DFT results

Calculations on FeAsSb [P2/m, no. 10] with SCAN yield a DOS near EF (about ±0.4 eV) of 0.330 states/eV per atom.